DFT results

r2SCAN+rVV10 with HSE06 band edges predicts that Fm-3m BaSe(100) on F-43m CdTe(100) has a valence-band edge of BaSe above that of CdTe of -0.830 eV and a conduction-band edge of BaSe above that of CdTe of 0.546 eV.